Calculated properties

crystal & space group & system & theory & remark & strain perpendicular to the (0001) plane [%] \\
\hline
trigonal CuAlF6 & P-3, No. 147 & -2.4% biaxial strain in the (0001) plane & PBEsol & doubtful & 1.374 \\
Mn3GaVSe8 & R3m & +0.5% biaxial strain in the (0001) plane & PBEsol & doubtful & -0.073 \\
Na2Hg2CaBi2 & R-3m & +1% biaxial strain in the (0001) plane & r2SCAN & - & -0.694 \\
trigonal Be3Zn3S4Te2 & P3m1, No. 156 & +1.5% biaxial strain in the (0001) plane & HSE06 & - & -0.692 \\
trigonal ZrTaSTe3 & P3m1, No. 156 & +3% biaxial strain in the (0001) plane & r2SCAN+D3(BJ) & - & -1.776 \\
rhombohedral GaBPAs & R3m, No. 160 & +2.4% biaxial strain in the (0001) plane & HSE06 & - & -0.758 \\
rhombohedral Ag3Ru4 & R-3m, No. 166 & -1% biaxial strain in the (0001) plane & r2SCAN & - & 0.680 \\
rhombohedral Sr2SiGeH12 & R-3m, No. 166 & +2.4% biaxial strain in the (0001) plane & HSE06 & - & -0.445 \\
rhombohedral MgCo2BiO6 & R3, No. 146 & -1% biaxial strain in the (0001) plane & r2SCAN & - & 1.133 \\
W6Ni7 & R-3m & +0.5% biaxial strain in the (0001) plane & r2SCAN & - & -0.339 \\
TiMoS4 & P-6m2 & +2% biaxial strain in the (0001) plane & r2SCAN+D3(BJ) & - & -0.748 \\
Mn2Ge & P63/mmc & +0.75% biaxial strain in the (0001) plane & PBEsol & - & -0.183 \\
rhombohedral Nb2V3Mo & R-3m, No. 166 & -3% biaxial strain in the (0001) plane & r2SCAN & - & 3.273 \\
Sc3IrO6 & R-3 & -1% biaxial strain in the (0001) plane & r2SCAN & - & 1.258 \\
trigonal Zr3S2Se2Te2 & P-3m1, No. 164 & +1% biaxial strain in the (0001) plane & r2SCAN+D3(BJ) & - & -0.534 \\
rhombohedral cadmium cyanamide & R-3m, No. 166 & -0.8% biaxial strain in the (0001) plane & HSE06 & - & 0.476 \\